the aqueous cleavage of the Si-Si bond of SiH2(SiH3)-SiH3 (a cluster model of silicon) by water, 3 further explicit waters, in pure water, direct path with no adduct
functional: ωB97M-V/SMD//B3LYP-D4
remark: this method missed its lab check; the change with temperature is unreliable
Δ‡G at 80 °C (greatest increase from the reactants or any preceding local minimum): 139.1 kJ mol⁻¹
log10 of the per-bond transition state theory rate in s⁻¹ at 80 °C in pure H2O: -7.7
Δ‡G at 160 °C (greatest increase from the reactants or any preceding local minimum): 151.3 kJ mol⁻¹
log10 of the per-bond transition state theory rate in s⁻¹ at 160 °C in pure H2O: -5.3

dissociative ionization of gas-phase RuCl(CO)3 by electron impact to give Ru(CO)3⁺ + Cl + 2e⁻
functional: PBE0-D3(BJ)//ωB97X-D3(BJ)
remark: not checked against measurements
thermodynamic energy threshold E_thr at 0 K: 10.98 eV

B substitution for Si at the (111) TB in MnP-type NiSi, most stable site, one solute atom per 1.14 nm²
functional: r²SCAN
distance between the boron solute and its closest silicon neighbor: 2.04 Å
distance between the boron solute and its closest nickel neighbor: 2.07 Å
atoms-in-molecules (AIM) charge of the B solute atom: -0.61 e
B solute Voronoi volume: 10.6 Å³

clean NiAl(110) surface, reaction Hf(NMe2)4 → C8H23HfN4* + H* (by C-H scission; Hf(NMe2)4 = tetrakis(dimethylamido)hafnium) at a full inhibitor layer of aniline (bound by aniline → C6H6N* + ½ H2; 4.3 per nm²), 0.92 nm² cell
functional: r2SCAN+rVV10
remark: an unconfirmed saddle; the inhibitors move aside, over an unknown barrier
QTAIM charge of the reacting Al atom at the transition state: 2.01 e
QTAIM charge of the reacting C atom at the transition state: 0.52 e
QTAIM charge of the reacting H atom at the transition state: -0.15 e